Computed values

| Compound | Symmetry | Method | Remark | Calculated bandgap energy [eV] |
|---|---|---|---|---|
| Mo$_6$Ta | I4/mmm | HISS | - | 0.0 |
| GaBAs$_2$ | P-4m2 | HSE | - | 1.1 |
| HgBa$_2$As$_2$ | Cmc2$_1$ | GGA-PBEsol | doubtful: the gap is so narrow that the bands may be crossed or inverted | 0.1 |
| Al$_4$CuIr$_3$La$_2$ | P-4m2 | GGA-PBEsol | - | 0.0 |